First-principles data

Q: What does r2SCAN+rVV10 give for the band of the bend of OH bonded to Si (mixed with the Si-O stretch of OH bonded to Si; 2 modes per cell) at the reacting site after the step O-HfI3* + H2O → O-HfI2(OH)* + HI (earlier: HfI4 binds at O-H and loses I as HI) on hydroxylated α-cristobalite SiO2(101) (single silanols, 4.9 OH/nm²) (1.6 nm² cell) (remark: such values missed their lab check in r2SCAN+rVV10; the product may have lower forms)?
A: The intensity-weighted ⟨ν̃_harm⟩ is 880 cm⁻¹.